| Formula | Symmetry | Case | Functional | Electron work function [eV] |
|---|---|---|---|---|
| MnCu4In | P63mc | (21-30) surface | DFT (r2SCAN) | 4.29 |